Calculated properties

r2SCAN+rVV10 gives triclinic ordered Se₃BrCl in P1̄ a total magnetic moment per atom of 0.0 μB/atom.
r2SCAN gives Ca4Fe2Ti2O11 in Cc a total magnetic moment per atom of 0.0 μB/atom.
r2SCAN predicts that Ru2VSi in Fm-3m has a total magnetic moment per atom of 0.0 μB/atom.
r2SCAN+U predicts that 4H-strontium manganese trioxide has a total magnetic moment per atom of 0.0 μB/atom.
r2SCAN+rVV10 predicts that Cs6BrCl in Fm-3m has a total magnetic moment per atom of 0.0 μB/atom.
r2SCAN+U gives Li2MnSiO4 in P21 a total magnetic moment per atom of 0.0 μB/atom.
r2SCAN+rVV10 gives tetragonal BaCoN in P4/mmm a total magnetic moment per atom of 0.0 μB/atom.
r2SCAN gives tetragonal Ni₃Ta₂ in I4/mmm a total magnetic moment per atom of 0.2 μB/atom.
r2SCAN predicts that MnZnAs in P4/nmm has a total magnetic moment per atom of 0.0 μB/atom.
r2SCAN+U+rVV10 gives orthorhombic FeOBr (iron(III) oxide bromide) in Pca2₁ a total magnetic moment per atom of 0.0 μB/atom.
r2SCAN+rVV10 gives monoclinic ClIrTe₂ in P2₁/m a total magnetic moment per atom of 0.0 μB/atom.
r2SCAN+rVV10 gives CaCo2O4 in Pm a total magnetic moment per atom of 0.0 μB/atom.
r2SCAN predicts that hexagonal CoGaY in P6̄2m has a total magnetic moment per atom of 0.0 μB/atom.
r2SCAN predicts that tetragonal AlAsBa₂MnO₃ in P4/nmm has a total magnetic moment per atom of 0.0 μB/atom.
r2SCAN gives SrThF6 in Cmmm a total magnetic moment per atom of 0.0 μB/atom.
r2SCAN+rVV10 gives Li4GeO4 in Cmcm a total magnetic moment per atom of 0.0 μB/atom.
r2SCAN predicts that orthorhombic NbO₆RbSrTi in Pmn2₁ has a total magnetic moment per atom of 0.0 μB/atom.
PBE gives tetragonal Cs₅GdS₄ in P4̄2m a total magnetic moment per atom of 0.7 μB/atom.
r2SCAN predicts that LuPd3 in Pm-3m has a total magnetic moment per atom of 0.0 μB/atom.
r2SCAN+U gives monoclinic F₄FeO₄P₂ in C2 a total magnetic moment per atom of 0.0 μB/atom.
r2SCAN predicts that tetragonal AlCa₅Si₂ in I4/mcm has a total magnetic moment per atom of 0.0 μB/atom.
r2SCAN gives tetragonal CsCuF₆ in P4₂/mcm a total magnetic moment per atom of 0.0 μB/atom.
r2SCAN+rVV10 predicts that monoclinic RbAuBr₄ (rubidium tetrabromoaurate(III)) in C2/c has a total magnetic moment per atom of 0.0 μB/atom.
PBE predicts that trigonal C₅Si₄Ti in P3m1 has a total magnetic moment per atom of 0.0 μB/atom.